Computed values

Calculations on a Ga atom (bonded to 4 O at 1.84 to 1.90 Å) in low-density amorphous InGaZnO4 (4.75 g/cm³) (defect-free quenched configuration #2) with HSE06 on r²SCAN geometries (remark: such values missed their lab check; a learned potential made the glass) yield a quadrupole coupling C_Q of ⁷¹Ga of 15.6 MHz. With LAK on r²SCAN geometries, we obtain for a Ga atom (bonded to 4 O; 3.21 Å from the defect) at an O vacancy holding one H (charge +1; as H on metal; the missing O was bonded to 3 Ga; nearest metals Ga at 1.8 Å, Ga at 2.0 Å, Ga at 2.3 Å, Ga at 3.1 Å and Ga at 3.2 Å) in Ga2O3 in the amorphous phase (remark: such values missed their lab check; a learned potential made the glass) a quadrupole coupling C_Q of ⁷¹Ga of 18.2 MHz. With r2SCAN meta-GGA, we obtain for a Ga atom (bonded to 5 O at 1.86 to 2.03 Å) in amorphous In-Ga oxide (In:Ga = 2:1) (defect-free, quenched sample 2) (remark: such values missed their lab check; a learned potential made the glass) a quadrupole coupling C_Q of ⁷¹Ga of 19.2 MHz and a field-gradient asymmetry η of 0.65. Calculations on a Ga atom (bonded to 5 O at 1.93 to 2.00 Å) in amorphous 4:1:1 indium-gallium-zinc oxide (defect-free quenched configuration #1) with r²SCAN with semicore states (remark: such values missed their lab check; a learned potential made the glass) yield a quadrupole coupling C_Q of ⁷¹Ga of 28.7 MHz. Calculations on a Ga atom (bonded to 4 O at 1.81 to 1.85 Å) in amorphous Ga-Zn mixed oxide with a molar Ga-to-Zn ratio of 5:1 (defect-free quenched configuration #1) with HSE06 on r²SCAN geometries (remark: such values missed their lab check; a learned potential made the glass) yield a quadrupole coupling C_Q of ⁷¹Ga of -10.0 MHz. With r2SCAN meta-GGA, we obtain for a Ga atom (neighbours O at 1.81, 1.85 and 1.91 Å; H at 1.60 Å; nearest metal Ga at 2.89 Å; 1.6 Å from the defect) at an O vacancy holding one H (charge +1; as H on metal; the missing O was bonded to 1 In and 2 Ga; nearest metals Ga at 1.8 Å, In at 2.0 Å, Ga at 2.7 Å, Ga at 3.0 Å and In at 3.2 Å) in amorphous In-Ga oxide (In:Ga = 1:1) (remark: such values missed their lab check; a learned potential made the glass) a quadrupole coupling C_Q of ⁷¹Ga of -16.9 MHz and a field-gradient asymmetry η of 0.52. With LAK on r²SCAN geometries, we obtain for a Ga atom (bonded to 4 O; 3.06 Å from the defect) at an O vacancy holding two H (charge +2; as one H on metal and a hydroxyl; the missing O was bonded to 2 Ga and 1 Zn; nearest metals Ga at 1.7 Å, Zn at 1.9 Å, Ga at 2.5 Å, Ga at 3.1 Å and In at 3.5 Å) in amorphous In-Ga-Zn oxide (In:Ga:Zn = 1:3:2) (remark: such values missed their lab check; a learned potential made the glass) a quadrupole coupling C_Q of ⁷¹Ga of 12.7 MHz. Calculations on a Ga atom (bonded to 4 O; 3.89 Å from the defect) (the lower in coupling of 2 such) at an O vacancy holding two H (charge 0; as two H on metals; the missing O was bonded to 4 In; nearest metals In at 1.9 Å, In at 2.2 Å, In at 2.4 Å, In at 2.4 Å and Ga at 3.4 Å) in amorphous 3:1:2 indium-gallium-zinc oxide with LAK on r²SCAN geometries (remark: such values missed their lab check; a learned potential made the glass) yield a quadrupole coupling C_Q of ⁷¹Ga of -12.7 MHz.